{"compound": "tetragonal GaTi₃", "space_group": "I4/mmm, no. 139", "method": "r2SCAN", "basal-plane resistivity due to electron-phonon scattering at 300 K [micro-ohm cm]": 30.11, "phonon-limited resistivity along the c axis at 300 K [micro-ohm cm]": 92.82, "λep": 0.472, "electron mean free path λ (300 K) [nm]": 3.650}
{"compound": "CaZnAl", "space_group": "P4/nmm", "method": "r2SCAN", "basal-plane resistivity due to electron-phonon scattering at 300 K [micro-ohm cm]": 16.26, "phonon-limited resistivity along the c axis at 300 K [micro-ohm cm]": 78.84, "λep": 0.433, "electron mean free path λ (300 K) [nm]": 7.114}
{"compound": "Ir3Ge", "space_group": "I4/mcm", "method": "PBEsol", "basal-plane resistivity due to electron-phonon scattering at 300 K [micro-ohm cm]": 84.34, "phonon-limited resistivity along the c axis at 300 K [micro-ohm cm]": 60.41, "λep": 0.289, "electron mean free path λ (300 K) [nm]": 4.015}
{"compound": "Hf3CuAl3Si2", "space_group": "P-62m", "method": "PBEsol", "remark": "doubtful", "basal-plane resistivity due to electron-phonon scattering at 300 K [micro-ohm cm]": 65.18, "phonon-limited resistivity along the c axis at 300 K [micro-ohm cm]": 64.63, "λep": 0.156, "electron mean free path λ (300 K) [nm]": 9.559}
{"compound": "tetragonal C₃Ti₄", "space_group": "I4/mmm, no. 139", "method": "r2SCAN", "basal-plane resistivity due to electron-phonon scattering at 300 K [micro-ohm cm]": 36.76, "phonon-limited resistivity along the c axis at 300 K [micro-ohm cm]": 29.98, "λep": 0.329, "electron mean free path λ (300 K) [nm]": 6.566}
{"compound": "rhombohedral CGaMo₂", "space_group": "R3m, no. 160", "method": "r2SCAN", "basal-plane resistivity due to electron-phonon scattering at 300 K [micro-ohm cm]": 14.48, "phonon-limited resistivity along the c axis at 300 K [micro-ohm cm]": 42.77, "λep": 0.430, "electron mean free path λ (300 K) [nm]": 6.363}
{"compound": "Au5Ag", "space_group": "P4/mmm", "method": "r2SCAN", "basal-plane resistivity due to electron-phonon scattering at 300 K [micro-ohm cm]": 2.977, "phonon-limited resistivity along the c axis at 300 K [micro-ohm cm]": 3.881, "λep": 0.214, "electron mean free path λ (300 K) [nm]": 28.89}
{"compound": "cubic molybdenum (Mo)", "space_group": "Im-3m, no. 229", "system": "-0.8% biaxial strain parallel to (111)", "method": "r2SCAN", "basal-plane resistivity due to electron-phonon scattering at 300 K [micro-ohm cm]": 5.205, "phonon-limited resistivity along the c axis at 300 K [micro-ohm cm]": 5.212, "λep": 0.416, "electron mean free path λ (300 K) [nm]": 13.50, "experimental value": "unstrained Mo (bcc, Im-3m): resistivity = 5.2 μΩ cm (273 K), resistivity = 5.4 μΩ cm (293 K), electron–phonon coupling constant = 0.41 (by McMillan's formula, from McMillan equation with mu* = 0.13)"}
{"compound": "hexagonal hafnium disilicide (HfSi₂)", "space_group": "P6₄22, no. 181", "method": "PBEsol", "basal-plane resistivity due to electron-phonon scattering at 300 K [micro-ohm cm]": 14.80, "phonon-limited resistivity along the c axis at 300 K [micro-ohm cm]": 19.75, "λep": 0.400, "electron mean free path λ (300 K) [nm]": 8.494, "experimental value": "HfSi2 (Cmcm): resistivity = 45 μΩ cm (single crystal, high-purity bulk), resistivity = 45 μΩ cm"}
{"compound": "Y3Ru2Ni", "space_group": "P4/mmm", "method": "r2SCAN", "basal-plane resistivity due to electron-phonon scattering at 300 K [micro-ohm cm]": 9.066, "phonon-limited resistivity along the c axis at 300 K [micro-ohm cm]": 5.149, "λep": 0.129, "electron mean free path λ (300 K) [nm]": 23.84}
{"compound": "tetragonal AgHfZr", "space_group": "P4/nmm, no. 129", "method": "r2SCAN", "basal-plane resistivity due to electron-phonon scattering at 300 K [micro-ohm cm]": 54.51, "phonon-limited resistivity along the c axis at 300 K [micro-ohm cm]": 61.20, "λep": 1.082, "electron mean free path λ (300 K) [nm]": 3.330}
{"compound": "hexagonal InN₂SZr₄", "space_group": "P-6m2, no. 187", "system": "at the lattice parameters of Zr₄InC₂S", "method": "PBEsol", "basal-plane resistivity due to electron-phonon scattering at 300 K [micro-ohm cm]": 25.87, "phonon-limited resistivity along the c axis at 300 K [micro-ohm cm]": 81.86, "λep": 0.422, "electron mean free path λ (300 K) [nm]": 5.745}
{"compound": "hexagonal Al₅Zn", "space_group": "P-6m2, no. 187", "method": "r2SCAN", "basal-plane resistivity due to electron-phonon scattering at 300 K [micro-ohm cm]": 4.680, "phonon-limited resistivity along the c axis at 300 K [micro-ohm cm]": 4.129, "λep": 0.463, "electron mean free path λ (300 K) [nm]": 16.35}
{"compound": "tetragonal Al₂AuPt₂Ru", "space_group": "P-4m2, no. 115", "system": "at the lattice parameters of RuPt₂CuAl₂", "method": "PBEsol", "basal-plane resistivity due to electron-phonon scattering at 300 K [micro-ohm cm]": 26.96, "phonon-limited resistivity along the c axis at 300 K [micro-ohm cm]": 96.31, "λep": 0.299, "electron mean free path λ (300 K) [nm]": 5.904}
{"compound": "V3C2Si", "space_group": "P63/mmc", "system": "on the lattice of Ti3C2Si", "method": "r2SCAN", "remark": "doubtful", "basal-plane resistivity due to electron-phonon scattering at 300 K [micro-ohm cm]": 61.11, "phonon-limited resistivity along the c axis at 300 K [micro-ohm cm]": 173.7, "λep": 1.208, "electron mean free path λ (300 K) [nm]": 1.372}
{"compound": "rhombohedral CaGePdZn", "space_group": "R3m, no. 160", "method": "r2SCAN", "basal-plane resistivity due to electron-phonon scattering at 300 K [micro-ohm cm]": 31.43, "phonon-limited resistivity along the c axis at 300 K [micro-ohm cm]": 59.03, "λep": 0.734, "electron mean free path λ (300 K) [nm]": 4.276}
{"compound": "rhombohedral NOY₂", "space_group": "R-3m, no. 166", "system": "at the lattice parameters of Sc₂NO", "method": "r2SCAN", "basal-plane resistivity due to electron-phonon scattering at 300 K [micro-ohm cm]": 6.605, "phonon-limited resistivity along the c axis at 300 K [micro-ohm cm]": 6.522, "λep": 0.323, "electron mean free path λ (300 K) [nm]": 16.84}
{"compound": "tetragonal PtRu", "space_group": "I4₁/amd, no. 141", "method": "PBEsol", "basal-plane resistivity due to electron-phonon scattering at 300 K [micro-ohm cm]": 8.275, "phonon-limited resistivity along the c axis at 300 K [micro-ohm cm]": 16.35, "λep": 0.390, "electron mean free path λ (300 K) [nm]": 6.227}
{"compound": "tetragonal Nb₅Sb₂Ti", "space_group": "P-4m2, no. 115", "method": "r2SCAN", "remark": "doubtful", "basal-plane resistivity due to electron-phonon scattering at 300 K [micro-ohm cm]": 142.3, "phonon-limited resistivity along the c axis at 300 K [micro-ohm cm]": 113.5, "λep": 0.886, "electron mean free path λ (300 K) [nm]": 1.462}
{"compound": "NaGa4", "space_group": "I4/mmm", "method": "PBEsol", "basal-plane resistivity due to electron-phonon scattering at 300 K [micro-ohm cm]": 10.05, "phonon-limited resistivity along the c axis at 300 K [micro-ohm cm]": 43.16, "λep": 0.381, "electron mean free path λ (300 K) [nm]": 13.60}
{"compound": "trigonal Ge₂LaNi₂Ta", "space_group": "P-3m1, no. 164", "method": "r2SCAN", "basal-plane resistivity due to electron-phonon scattering at 300 K [micro-ohm cm]": 57.05, "phonon-limited resistivity along the c axis at 300 K [micro-ohm cm]": 120.8, "λep": 0.617, "electron mean free path λ (300 K) [nm]": 2.500}
{"compound": "tetragonal GeLaPPd", "space_group": "P4/nmm, no. 129", "method": "r2SCAN", "basal-plane resistivity due to electron-phonon scattering at 300 K [micro-ohm cm]": 32.61, "phonon-limited resistivity along the c axis at 300 K [micro-ohm cm]": 128.0, "λep": 0.482, "electron mean free path λ (300 K) [nm]": 4.519}
{"compound": "hexagonal molybdenum mononitride (MoN)", "space_group": "P6₃/mmc, no. 194", "system": "uniaxial strain ε = +0.75% along [0001]", "method": "r2SCAN", "basal-plane resistivity due to electron-phonon scattering at 300 K [micro-ohm cm]": 13.70, "phonon-limited resistivity along the c axis at 300 K [micro-ohm cm]": 57.56, "λep": 0.735, "electron mean free path λ (300 K) [nm]": 4.548}
{"compound": "V4CP2N", "space_group": "P-3m1", "method": "r2SCAN", "basal-plane resistivity due to electron-phonon scattering at 300 K [micro-ohm cm]": 40.33, "phonon-limited resistivity along the c axis at 300 K [micro-ohm cm]": 38.88, "λep": 0.695, "electron mean free path λ (300 K) [nm]": 3.014}
{"compound": "trigonal RuV₂", "space_group": "P-3m1, no. 164", "method": "r2SCAN", "basal-plane resistivity due to electron-phonon scattering at 300 K [micro-ohm cm]": 13.76, "phonon-limited resistivity along the c axis at 300 K [micro-ohm cm]": 11.46, "λep": 0.291, "electron mean free path λ (300 K) [nm]": 11.34}
{"compound": "Zr2LiAu", "space_group": "P4/mmm", "system": "on the lattice of Zr2PdAu", "method": "PBEsol", "remark": "doubtful", "basal-plane resistivity due to electron-phonon scattering at 300 K [micro-ohm cm]": 39.72, "phonon-limited resistivity along the c axis at 300 K [micro-ohm cm]": 43.15, "λep": 1.075, "electron mean free path λ (300 K) [nm]": 2.145}
{"compound": "InMg5", "space_group": "P4/mmm", "method": "r2SCAN", "basal-plane resistivity due to electron-phonon scattering at 300 K [micro-ohm cm]": 5.166, "phonon-limited resistivity along the c axis at 300 K [micro-ohm cm]": 6.327, "λep": 0.336, "electron mean free path λ (300 K) [nm]": 17.90}
{"compound": "AgTi", "space_group": "P-6m2", "method": "PBEsol", "basal-plane resistivity due to electron-phonon scattering at 300 K [micro-ohm cm]": 41.64, "phonon-limited resistivity along the c axis at 300 K [micro-ohm cm]": 113.1, "λep": 0.476, "electron mean free path λ (300 K) [nm]": 3.963}
{"compound": "Ti4AgZn", "space_group": "P4/mmm", "method": "r2SCAN", "basal-plane resistivity due to electron-phonon scattering at 300 K [micro-ohm cm]": 50.09, "phonon-limited resistivity along the c axis at 300 K [micro-ohm cm]": 46.70, "λep": 0.368, "electron mean free path λ (300 K) [nm]": 4.277}
{"compound": "trigonal CSiVZr", "space_group": "P-3m1, no. 164", "system": "at the lattice parameters of TiVCSi", "method": "r2SCAN", "basal-plane resistivity due to electron-phonon scattering at 300 K [micro-ohm cm]": 19.45, "phonon-limited resistivity along the c axis at 300 K [micro-ohm cm]": 30.81, "λep": 0.330, "electron mean free path λ (300 K) [nm]": 7.663}
{"compound": "rhombohedral C₂HfTa", "space_group": "R-3m, no. 166", "method": "PBEsol", "basal-plane resistivity due to electron-phonon scattering at 300 K [micro-ohm cm]": 15.07, "phonon-limited resistivity along the c axis at 300 K [micro-ohm cm]": 13.62, "λep": 0.512, "electron mean free path λ (300 K) [nm]": 7.156}
{"compound": "tetragonal Ag₃CaSr₂", "space_group": "P4/mmm, no. 123", "method": "r2SCAN", "basal-plane resistivity due to electron-phonon scattering at 300 K [micro-ohm cm]": 17.44, "phonon-limited resistivity along the c axis at 300 K [micro-ohm cm]": 21.10, "λep": 0.441, "electron mean free path λ (300 K) [nm]": 7.604}